DFT results

| crystal | space group | functional | remark | magnetic moment [μB/atom] |
|---|---|---|---|---|
| Mg2CoGaGe2 | P-4m2, no. 115 | DFT (r2SCAN) | - | 0.0 |
| NaMg5CdInO8 | P1, no. 1 | DFT (r2SCAN) | - | 0.0 |
| V6PtBe | Pm-3 | DFT (r2SCAN) | the magnetic order is undecided | 0.0 |
| NaLi4F5 | C2/m, no. 12 | DFT (r2SCAN) | - | 0.0 |